Computed values

At the r2SCAN+rVV10 level, HfCp2Me2 adsorbed on Si(100)-(2×1), with one OH and one H on each dimer, and every OH on the same side of the row (molecularly adsorbed at 0.85 per nm²) shows a net QTAIM charge of the adsorbate of 0.02 e and an E_vac(after adsorption) − E_vac(before adsorption) of -0.06 eV.
At the PBEsol on HSE06 geometries level, a cobalt-for-gallium substitution in beta-Ga2O3 (charge -1, spin 3/2, on the Ga site with 6 O at a mean 2.00 Å, about Cs symmetry, nucleus: Co with 6 O at 2.00 to 2.18 Å, part of the defect and with the most spin) (remark: transition-metal guests' couplings missed their lab check; the orbital term is left out, and may be large) shows an isotropic HFC a_iso for cobalt-59 of -146 MHz and an anisotropic ⁵⁹Co hyperfine parameter b (A∥ = a + 2b) of -28.5 MHz.
According to PBEsol, the asymmetric Σ3 (11-1)/(-1-15) tilt boundary about [1-10] in rock-salt-structured HfN (remark: not checked against measurements) has a work of separation, W_sep of 2.94 J/m^2.
At the PBE0-D3(BJ) level, the gas-phase reaction Si(NMe2)(OMe)3 → SiH(OMe)3 + MeN=CH2 (remark: a structure keeps a stray imaginary mode) shows a size of the imaginary frequency along the reaction coordinate at the transition state of 835 cm^-1, a d(C-H) of the breaking bond in the transition state of 1.870 Å, a d(Si-N) of the breaking bond in the transition state of 1.848 Å and a d(Si-H) of the forming bond in the transition state of 1.740 Å.
At the PBE0-D3(BJ)//ωB97X-D3(BJ) level, the gas-phase dissociation Mo(iPr)F5 → MoF5 + iPr (remark: not checked against measurements) shows a BDE at 0 K of 0.99 eV.
At the PBEsol level, adsorbed atomic S on the (111) surface of Ag (Fm-3m) (unreconstructed, with the B step (close-packed, with a triangular microfacet), on the vicinal (332) surface with terraces 13.2 Å wide, one S per 8.6 Å of step, with S at the step, bonded to 1 Ag of the step's edge, 1 Ag of the terrace and 2 Ag of the step's foot) (remark: not checked against measurements; on a coarse k-mesh; may be a saddle) shows a site energy referenced to the most favourable position at the step of 0.32 eV.
At the scalar-relativistic r2SCAN level, a single gas-phase pair of neutral Ar and Tl atoms (lowest electronic state found, classical scattering, repulsive part of the potential, Ar projectile on a stationary Tl target, lab-frame energy) (remark: not checked against measurements) shows a S_n at 120 eV of 156 eV Å², a S_n at 359 eV of 282 eV Å², a S_n at 1195 eV of 505 eV Å² and a S_n at 3586 eV of 778 eV Å².
According to HSE06+rVV10 on r2SCAN+rVV10 geometries, one Zn atom on a suspended graphene membrane with a four-atom pore made by removing one C and the three atoms bonded to it (remark: the same calculation in r2SCAN+rVV10 missed its lab check) has an E_sheet + E_free atom − E_sheet+atom at the most stable site of 0.16 eV and a relative energy of the deepest site (zero: adatom on pristine sheet) of -0.01 eV.
According to r2SCAN + SOC, LuNiGe3 (Cmmm, #65) (r2SCAN-relaxed structure, c < a < b) has a ballistic conductance per unit area across the (111) plane of 0.407 ×10¹⁵ S/m².
At the ωB97M(2)//PBE0-D3(BJ) level, the gas-phase reaction Sn(Me-amd)2 + H2O → Sn(OH)(Me-amd) + HMe-amd (Me-amd: N,N'-dimethylacetamidinato) (remark: not checked against measurements; the saddle lies below the separated products; the reactants first form a complex; the barrier from the reactants' complex may be much higher) shows a ΔH‡ (298 K), one step, relative to separated reactants of -18.6 kJ mol⁻¹.
At the PBEsol on rescaled r2SCAN geometries level, a substrate-free layer, 1.22 nm thick, parallel to the (100) plane of PtAl (P213, #198) (thickness: 10 atomic layers, termination on both faces: Al/Pt cut 0.92 Å above the next Al/Pt layer, temperature: 300 K, current direction: less conductive in-plane <100>) (remark: not checked against measurements) shows a ballistic conductance normalised to width of 5.00 G₀/nm, a G_ballistic/A of 0.318 ×10¹⁵ S/m², a ratio of ballistic conductance per cross-sectional area to that of the bulk of 1.53 and a ratio of electrical conductivity to that of the bulk for a common constant relaxation time of 1.46.
At the HSE06 level, the silicon-oxygen pair (Si_{In}–O_{i}) in cubic In2O3 (charge +2, spin 1/2, on the In site with 6 O at a mean 2.19 Å, about C1 symmetry, nucleus: O with 1 O at 1.32 Å and 3 In at 2.21 to 2.49 Å, 1.32 Å from the atom with the most spin) shows a site-projected net spin of p character (PAW sphere) of 0.281 electrons.